Simulation summary

Within r2SCAN with HSE06 band edges, a W dopant on a Sb site (WSb) in AgGeSbO5 [C2/c] is found to have a transition level above valence band (+1/0) of 2.06 eV and a transition level below conduction band (+1/0) of 0.04 eV.